Simulation summary

r²SCAN with the coupling to phonons gives CaGa (Cmcm) a Sommerfeld coefficient γ (r2SCAN, SOC-corrected where applicable) of 3.41 mJ/(mol K²).

r²SCAN+rVV10 gives the (0 0 1) facet of magnesium cadmium zinc sulfide (MgCdZn2S4) (No. 121) a surface formation energy of 0.83 J/m2.